Formula & Functional & Remark & E$_{TS}$ − E$_{free}$ atom for penetration through the sheet [eV] & Energy of the penetration transition state referenced to the adatom on the pristine sheet [eV] \\
\hline
one Pb atom on suspended single-layer 1T-ZrS$_{2}$ with a closest-spaced pair of V_S, one per face & HSE06+rVV10 on r2SCAN+rVV10 geometries & the same calculation in r2SCAN+rVV10 missed its lab check; may not be converged; the empty opening is metastable & -2.11 & 0.14 \\